Simulation summary

Crystal  Symmetry  Method  Largest spin moment within a sphere [μB]
C16H24Mn3N22O10  P-1  r2SCAN+rVV10  4.12
Ir<sub>2</sub>CrNb  P4/mmm  r²SCAN  2.86